Computed values

Formula & System & Theory & Remark & Energy of the heaped or upright form less the flat-lying form [eV] \\
\hline
Mn_4/ML-WSe$_{2}$ (ML = monolayer) & prior to any reaction with the substrate & PBEsol & the same calculation in r2SCAN+rVV10 missed its lab check & -0.49 \\